Calculations on Al₃Pt₂Nb [P4/mmm, tetragonal] with LDA yield a calculated Eg of 0.00 eV.
Calculations on VWSi₂ [P4mm, tetragonal] with LAK yield a density of electronic states g(E) within roughly 0.2 eV on either side of the Fermi level of 0.450 states/eV per atom and a mean carrier speed at the Fermi energy of 3.947 10⁵ m/s.
Calculations on W₂P₃ [P6̄m2, hexagonal] with r2SCAN (remark: without LO-TO splitting) yield a maximum zone-center phonon frequency (no LO-TO splitting) of 554 cm⁻¹.
With PBE0, we obtain for GaCdCuS₃ [Cm, monoclinic] (ε_biax = +1.5% in the (001) plane) a calculated Eg of 2.07 eV.
With r2SCAN, we obtain for Nb5Ga [P2/m] (+1.5% uniaxial strain along [100]) a calculated Eg of 0.00 eV.
With HSE06, we obtain for SrPdAu4 [Amm2] a cell volume per atom of 20.9 Å^3/atom.
With r2SCAN, we obtain for Al₄AgCu₃Ta₄ [P2/m, monoclinic] an E_form of -0.24 eV/atom.
With r2SCAN, we obtain for Cd₂Be₂SeTe₃ [Fmm2, orthorhombic] a wavenumber of the lowest-lying optical phonon at the Brillouin zone centre (negative if imaginary) of 63.54 cm⁻¹, a mean phonon thermal conductivity κph at a temperature of 300 K of 6.766 W m⁻¹ K⁻¹ and a mean κ_lat of the monoisotopic crystal at T = 300 K of 6.973 W m⁻¹ K⁻¹.